Calculated properties

Q: What does PBEsol give for the band of the bend of NH bonded to Hf and Si (one mode per cell) at the reacting site after the step N-H* + N-HfCl3* → (N)2HfCl2* + HCl (earlier: HfCl4 binds at N-H and loses Cl as HCl) on NH2/NH-terminated β-Si3N4(0001) (6.0 NH2 nm⁻², 6.0 NH nm⁻²) (simulation cell of 1.5 nm²) (remark: not checked against measurements; another conformer than in r2SCAN+rVV10; the product may have lower forms; rough, from few k-points)?
A: The sum of the two in-plane components of the infrared intensity per cell is 280 km/mol.

Task: estimate the rev-vdW-DF2 result for the band of the wag of CH2 bonded to two C (2 modes per cell) at the reacting site after the step Ru(EtCp)2 → C14H17Ru* + H* (Ru(EtCp)2 dissociates at a C-H bond of an ethyl's CH3) on clean Ir(111) (simulation cell of 1.0 nm²) (remark: not checked against measurements; the product may have lower forms).
Answer: IIR per cell (E ⊥ surface) 0.4 km/mol

Task: estimate the r2SCAN+rVV10 result for the band of the torsion of OH bonded to Si (one mode per cell) at the reacting site after the step O-H* + SiH3(NiPr2) → O-SiH3* + HNiPr2 on a-SiO2 terminated by OH at an areal density of 4.1 nm⁻² (simulation cell of 1.5 nm²) (remark: not checked against measurements; one small patch, and a learned potential made the glass; the product may have lower forms; less sure, as it couples to atoms that were held).
Answer: IIR per cell (E ⊥ surface) 21 km/mol

Q: What does r2SCAN+rVV10 give for the band of the antisymmetric Mo-F stretch of F bonded to Mo and Rh (the lower in wavenumber of 2 such; one mode per cell) at the reacting site after the step MoF6 → MoF5* + F* on clean Rh(111) (simulation cell of 1.0 nm²) (remark: not checked against measurements; the product may have lower forms)?
A: The IIR per cell (E ⊥ surface) is 0.0 km/mol.